First-principles data

compound & symmetry & theory & CIELAB lightness & CIELAB a* & CIELAB yellow-blue coordinate b* & C* \\
\hline
TaAgAl2 & #123 & r²SCAN & 76 & 1 & 0.00 & 1 \\
La2ScGa & #11 & r²SCAN & 81 & 0.00 & 1 & 1 \\
Cu5ZnGa2 & #123 & r²SCAN & 74 & -3 & -9 & 9 \\
iron tetraboride (FeB4) & #58 & r²SCAN & 67 & -4 & -8 & 9 \\
VW3Mo8 & #71 & r²SCAN & 80 & 2 & -1 & 2 \\
LaZr2Ag & #99 & r²SCAN & 83 & -2 & 5 & 6 \\
V2Rh5Pt & Amm2 & r²SCAN & 88 & 0.00 & 0.00 & 0.00 \\
Ca3MgAl & #63 & r²SCAN & 80 & 6 & 9 & 11 \\
Au7Ga3Sn & #12 & r²SCAN & 86 & 0.00 & 0.00 & 0.00 \\
TaNb2Au & #65 & r²SCAN & 81 & 3 & 4 & 5 \\
Ba2AgIn4Sn3 & P-4m2 & r²SCAN & 80 & -1 & -1 & 2 \\
MgNi3In2 & #191 & r²SCAN & 76 & 3 & 6 & 7 \\
UAs & Pm-3m & r²SCAN & 75 & 3 & 3 & 4 \\
Ca3Zn & #62 & r²SCAN & 87 & 1 & 4 & 4 \\
ZrCu2Al2 & I4/mmm & r²SCAN & 78 & 2 & 4 & 4 \\
ScAu6Si2 & #123 & r²SCAN & 78 & 2 & 0.00 & 2 \\
beta-V4As3 & - & r²SCAN & 74 & 0.00 & 3 & 3 \\
ScHfAu6 & C2/m & r²SCAN & 73 & 5 & 6 & 8 \\
CsCl-type SmCd & - & r²SCAN & 76 & -1 & 4 & 4 \\
CuInTiSe3 & #63 & r²SCAN & 71 & 0.00 & 8 & 8 \\
Mg8Pt6Sb & #148 & r²SCAN & 82 & 0.00 & 5 & 5 \\
Sr2Rh4GaGe3 & P-4m2 & r²SCAN & 78 & 3 & 1 & 3 \\
MnPdAuAl & #216 & r²SCAN & 79 & 15 & 24 & 28 \\
CaYbAgSi3 & #69 & r²SCAN & 71 & 0.00 & -4 & 4 \\
Rh3Zn & #12 & r²SCAN & 87 & 1 & 1 & 1 \\
HoRu2Ge2 & I4/mmm & r²SCAN & 72 & 1 & 3 & 4 \\
CaBi2Cu2O4Se2 & #139 & r2SCAN+rVV10 & 46 & -10 & -3 & 11 \\
La2PdPt3Al4 & #115 & r²SCAN & 79 & 1 & 7 & 7 \\
ScAg5Zn2 & #38 & r²SCAN & 81 & 1 & 2 & 2 \\
PtAl6Si2 & P-62m & r²SCAN & 86 & -2 & -2 & 3 \\
MgPd2Ga2 & #15 & r²SCAN & 80 & 0.00 & 6 & 6 \\
Co2NiIr & I-4m2 & r²SCAN & 84 & 0.00 & 0.00 & 0.00 \\